Simulation summary

At the DFT (PBEsol) level, Lu5Sn3 (P63/mcm) shows a ΔEf of -0.70 eV per atom.